- Cu₂Sb₂Se₅ (C2/m): r2SCAN DOS within ~0.2 eV of EF 0.531 states/eV per atom